Computed values

Al₂GaInO₆ (R3, rhombohedral), neutral In-on-Ga antisite defect (In_Ga), 40-atom supercell, elemental reference states; LAK (remark: doubtful: it includes the strain energy of another functional's geometry); formation energy 0.99 eV
TaVC₂ (R3̄m, rhombohedral), neutral vacancy on the Ta sublattice (v_Ta), 28-atom supercell, elemental reference states; DFT-PBE; formation energy 4.18 eV
Ga₅As₃Sb₂ (Cm, monoclinic), neutral vacancy on the Sb sublattice (V_Sb) (site 2 of 2), 30-atom supercell, elemental reference states; DFT-PBEsol (remark: doubtful); formation energy 2.44 eV
Pt₂HfSe₆ (P3̄m1, trigonal), neutral O in an interstitial position (Oᵢ), 36-atom supercell, elemental reference states; PBE+D3(BJ) (remark: doubtful); formation energy -1.07 eV
Ge₃C (P3m1, trigonal), neutral vacancy on the Ge sublattice (V_Ge) (site 2 of 6), Ge-rich environment, 32 atoms per supercell; PET-OMAD-S (machine-learned potential); formation energy -0.43 eV
SnGeO₄ (Cmmm, orthorhombic), neutral vacancy on the O sublattice (V_O) (next to 1 Ge and 2 Sn), 24-atom supercell, elemental reference states; DFT-PBEsol (remark: doubtful: it includes the strain energy of another functional's geometry); formation energy 3.90 eV
ZnLiSb (Cmc2₁, orthorhombic), neutral vacancy on the Sb sublattice (V_Sb), 24-atom supercell, elemental reference states; DFT (LDA); formation energy 2.57 eV
InN (F4̄3m, cubic), neutral vacancy on the In sublattice (V_In), N-rich environment, 32 atoms per supercell; MACE-MPA-0 (machine-learned potential); formation energy 4.67 eV
TiZrHf₂O₈ (Pmm2, orthorhombic), neutral vacancy on the Hf sublattice (V_Hf) (site 1 of 2), 24-atom supercell, elemental reference states; MACE-MPA-0 (machine-learned potential); formation energy 16.38 eV
WMoSe2Te2 (P3m1), neutral W vacancy, 24-atom cell, from the pure elements; PBE+D3(BJ); formation energy 3.32 eV
NbYO₄ (P2/c, monoclinic), neutral H in an interstitial position (Hᵢ), 24-atom supercell, elemental reference states; DFT-PBE (remark: doubtful: it includes the strain energy of another functional's geometry); formation energy 1.69 eV
Al₂Ru₄NbTi (R3̄m, rhombohedral), neutral vacancy on the Ti sublattice (V_Ti), 32-atom supercell, elemental reference states; r²SCAN+D3(BJ); formation energy 5.63 eV
Ta₂CN (P3m1, trigonal), neutral vacancy on the C sublattice (V_C), 36-atom supercell, elemental reference states; r²SCAN+D3(BJ); formation energy 0.33 eV
cubic SiP₂, neutral B in an interstitial position (Bᵢ), P-rich environment, 24 atoms per supercell; DFT-PBE (remark: doubtful: it includes the strain energy of another functional's geometry); formation energy 1.51 eV
TiMoS3Se (P3m1), neutral Se vacancy, 24-atom cell, from the pure elements; PBE+D3(BJ); formation energy 1.35 eV
Ti₃NbSi₄ (Pmmm, orthorhombic), neutral vacancy on the Ti sublattice (V_Ti) (next to 8 Si and 4 Ti), 32-atom supercell, elemental reference states; DFT (r2SCAN); formation energy 1.83 eV
MoWS₂Se₂ (P3m1, trigonal), neutral vacancy on the S sublattice (V_S) (next to 3 Mo), 24-atom supercell, elemental reference states; PET-OMat-S+D3(BJ) (machine-learned potential); formation energy 3.56 eV
2H-SnS2 (P-3m1), neutral Sn-on-S antisite, under +1% of biaxial strain in the (0001) plane, 27-atom cell, Sn-rich; SevenNet-0+D3(BJ) (machine-learned potential); formation energy -0.13 eV
Hg₄TeS₃ (P4̄3m, cubic), neutral vacancy on the S sublattice (V_S), 32-atom supercell, elemental reference states; DFT-PBEsol; formation energy 0.99 eV
CuGaAl4O8 (F-43m), neutral O vacancy (next to 3 Al and 1 Cu), 28-atom cell, from the pure elements; MACE-MPA-0 (machine-learned potential); formation energy 5.54 eV
Sr₃AsCl₃ (Pm3̄m, cubic), neutral H in an interstitial position (Hᵢ), 28-atom supercell, elemental reference states; DFT-PBEsol; formation energy 1.09 eV
NbTiZrN₃ (Imm2, orthorhombic), neutral vacancy on the Zr sublattice (V_Zr), 30-atom supercell, elemental reference states; DFT-PBE; formation energy 2.34 eV
Pd5Al3 (Pbam), neutral Al-on-Pd antisite (next to 6 Al and 7 Pd), 32-atom cell, Al-rich; DFT-PBEsol; formation energy -0.33 eV
SiGe₃O₈ (C2, monoclinic), neutral Ge interstitial (Geᵢ), 24-atom supercell, elemental reference states; DFT-PBEsol; formation energy 1.57 eV